Computed values

Within r²SCAN0+SOC, Cd4S2SeTe in R3m, no. 160 (uniaxial strain ε = -0.75% along [1-100]) is found to have a calculated band gap of 1.34 eV. BAl6P6As in R3m, no. 160 was studied in PET-MAD-S 1.6 (machine-learned potential), where its bulk modulus equals 84 GPa.